crystal & space group & system & theory & result \\
\hline
FeNiSn4 & P4/mcc & - & r2SCAN & average partial charge on iron by Bader partitioning -0.03 e; average partial charge on nickel by Bader partitioning -0.37 e; average partial charge on tin by Bader partitioning 0.10 e \\
LiTcF6 & Fm-3m & - & HSE06 & calculated direct band gap 2.03 eV \\
MgHfAu4 & C2/m & - & r2SCAN & interband ε_2 averaged over 800–2500 nm 21 \\
Sr2Sn3Ge & Pmm2 & - & r2SCAN & stiffness coefficient c11 82.5 GPa; stiffness coefficient c12 17.9 GPa; stiffness coefficient c13 36.3 GPa; stiffness coefficient c22 53.7 GPa; stiffness coefficient c23 13.0 GPa; stiffness coefficient c33 74.8 GPa \\
CaPtAg & Cmcm & - & r2SCAN & Im ε_inter at ħω = 3 eV 9.2; Im ε_inter at ħω = 5 eV 4.7 \\
V2NiPd8 & C2/m & - & r2SCAN & ΔH_f -0.2 eV/atom \\
Ni2Pd2SnSi & P4mm & - & r2SCAN & free-carrier plasma frequency 3.34 eV; r.m.s. Fermi speed 5.79 ×10⁵ m/s; product of resistivity and mean free path 27.9 ×10⁻¹⁶ Ω m²; minimum plasma frequency 3.22 eV; maximum Drude plasma frequency 3.40 eV; resistivity × MFP along the best axis 26.4 ×10⁻¹⁶ Ω m² \\
CaNi2GeSi & I4mm & - & r2SCAN & mean atoms-in-molecules (AIM) basin volume for Ca 12.8 Å³; mean atoms-in-molecules (AIM) basin volume for Ni 14.7 Å³; mean atoms-in-molecules (AIM) basin volume for Ge 19.5 Å³; mean atoms-in-molecules (AIM) basin volume for Si 16.9 Å³ \\
NbMnB3 & Cmcm & - & r²SCAN + SOC & MAE/V 0.51 MJ/m³; magnetic anisotropy energy (MAE) 0.14 meV per magnetic atom \\
Sr3Mg2Bi4 & C2/m & - & r²SCAN+rVV10 & interband ε_2 averaged over 800–2500 nm 12 \\
Y4C2Te & Cmcm & - & r2SCAN & calculated band gap with SOC 0.00 eV \\
Ni7Sb3 & C2/m & - & r2SCAN & minimum nickel–antimony bond distance d_min 2.52 Å; Ni–Ni nearest-neighbor distance 2.58 Å \\
C12H36Cl3CrO6S6 & R-3 & - & r²SCAN+rVV10 & band gap pressure coefficient 34.5 meV/GPa; calculated band-gap deformation potential dE_g/d ln V -0.45 eV; calculated hydrostatic deformation potential of the lowest direct gap (dE/d ln V) -0.51 eV; relative change in magnetic moment per unit volumetric strain, (dM/M)/(dV/V) 0.01; bulk modulus of elasticity 13.1 GPa \\
Zr2ZnC & R-3m & - & r2SCAN & 4d-projected electron count per Zr site in the occupied bands 3.1; band center ε_4d − E_F of occupied Zr states -2.32 eV; 3d-projected electron count per Zn site in the occupied bands 9.9; band center ε_3d − E_F of occupied Zn states -7.15 eV; 2p-projected electron count per C site in the occupied bands 3.3; band center ε_2p − E_F of occupied C states -3.14 eV \\
SrAs2P & C2/m & - & r2SCAN & B/G 2.03; longitudinal wave velocity 4.07 km s⁻¹; v_t 2.22 km s⁻¹; mean sound velocity v_m 2.47 km s⁻¹; Debye temperature 254 K; minimum lattice contribution to the thermal conductivity 0.56 W m⁻¹ K⁻¹ \\
TlGa2I3 & I4/mmm & - & r2SCAN & r²SCAN bandgap excluding SOC 1.85 eV \\
Li3Ca2US6 & C2/m & - & r²SCAN shifted to the HSE06 gap & refractive index at 589 nm normal to the ab plane 2.30; refractive index along the a axis at 589 nm 2.33; b-axis refractive index at 589 nm 2.33 \\
SrNi2Rh & R-3m & - & r2SCAN & reflectivity (450 nm) 53 %; reflectivity (550 nm) 57 %; reflectivity (633 nm) 59 %; reflectivity (650 nm) 60 % \\
Sr2NiAuP2 & P-6m2 & - & r2SCAN & minimum gold–phosphorus bond distance d_min 2.38 Å; minimum nickel–phosphorus bond distance d_min 2.38 Å; minimum strontium–nickel bond distance d_min 3.16 Å \\
Nb2Mo2C3 & C2/m & - & r2SCAN & minimum molybdenum–carbon bond distance d_min 2.10 Å; minimum niobium–carbon bond distance d_min 2.17 Å \\
Ni15Al4Sn & P4/mmm & - & r2SCAN & free-carrier plasma frequency 3.27 eV; r.m.s. Fermi speed 2.92 ×10⁵ m/s; product of resistivity and mean free path 16.5 ×10⁻¹⁶ Ω m²; minimum plasma frequency 2.71 eV; maximum Drude plasma frequency 3.52 eV; resistivity × MFP along the best axis 14.3 ×10⁻¹⁶ Ω m² \\
PtZn2 & Cmcm & - & r2SCAN & ΔH_f -0.5 eV/atom \\
MnAu3 & Pmmn & - & r2SCAN & rigidity modulus 31.1 GPa; modulus of elasticity 86.7 GPa; Poisson ratio 0.39; density ρ 15.8 g/cm³; bulk modulus of elasticity 136 GPa; elastic anisotropy index Aᵁ 0.32 \\
YbPS3 & P21/c & - & r2SCAN & mean atoms-in-molecules (AIM) basin volume for Yb 16.5 Å³; mean atoms-in-molecules (AIM) basin volume for P 10.8 Å³; mean atoms-in-molecules (AIM) basin volume for S 26.8 Å³ \\
CaCr2O6 & C2/m & - & HSE06 & calculated electronic band gap 2.5 eV \\
KCdAcCl6 & P-31c & - & r²SCAN+rVV10 & minimum cadmium–chlorine bond distance d_min 2.64 Å; minimum actinium–chlorine bond distance d_min 2.89 Å; minimum potassium–chlorine bond distance d_min 3.09 Å \\
Ca2Au4Zn3Sn & P-4m2 & 119Sn Mössbauer parameters & r2SCAN & isomeric shift of Sn referred to CaSnO3 or SnO2 1.85 mm/s; nuclear quadrupole splitting of Sn 0.55 mm/s; EFG V_zz (Sn) -6.59 ×10²¹ V/m²; (V_xx − V_yy)/V_zz at the Sn site 0.00 \\
GaPaI6 & C2/m & - & r²SCAN+rVV10 & valence-band effective DOS at room temperature 5.1e+19 cm⁻³; VB1–VB2 splitting 0.72 eV \\
MgFeGa & P4/nmm & - & r2SCAN & ΔH_f -0.1 eV/atom \\
ZnGa2Te3S & P1 & - & r²SCAN+rVV10 & stiffness coefficient c44 34.1 GPa; stiffness coefficient c55 34.2 GPa; stiffness coefficient c66 33.5 GPa; stiffness coefficient c14 0.6 GPa; stiffness coefficient c15 -6.8 GPa; stiffness coefficient c16 5.2 GPa \\
NdAl3(BO3)4 & R32 & - & r2SCAN & B/G 2.32; longitudinal wave velocity 8.73 km s⁻¹; v_t 4.57 km s⁻¹; mean sound velocity v_m 5.11 km s⁻¹; Debye temperature 726 K; minimum lattice contribution to the thermal conductivity 2.3 W m⁻¹ K⁻¹ \\
RhPtZnAl & P4mm & - & r2SCAN & free-carrier plasma frequency 5.33 eV; r.m.s. Fermi speed 7.32 ×10⁵ m/s; product of resistivity and mean free path 14.4 ×10⁻¹⁶ Ω m²; minimum plasma frequency 4.40 eV; maximum Drude plasma frequency 5.74 eV; resistivity × MFP along the best axis 11.9 ×10⁻¹⁶ Ω m² \\